Calculated properties

GGA-PBEsol gives AlGaSSe2 in a single α-In2Se3-type layer with bottom-up stacking Se, Al, S, Ga, Se (the polar form is the one with its fourfold metal below, in a form with sixfold metals and the middle anion centred (AbCaB), on the polar form's lattice) (remark: not checked against measurements) an energy relative to the polar form of 223.23 meV per 5-atom cell.